Computed values

## MnIrGa [P-62m, hexagonal]
r²SCAN results
abs(m_spin) on Mn (SOC): 3.79 Bohr magnetons